With HSE06, we obtain for VMo3SSe7 (space group P3m1, trigonal) (remark: doubtful: it includes the strain energy of another functional's geometry) a formation energy of -0.77 eV atom⁻¹.
Calculations on Y3PdCd2 (space group P4/mmm, tetragonal) with PET-OMat-S (machine-learned potential) yield an elastic stiffness constant C44 of 30.25 GPa, a Poisson's ratio (Voigt–Reuss–Hill average) of 0.329, a polycrystalline longitudinal elastic wave velocity vl of 3.826 km s⁻¹, a S-wave velocity of the polycrystalline material of 1.931 km s⁻¹ and a Debye temperature from elastic constants of 221.3 K.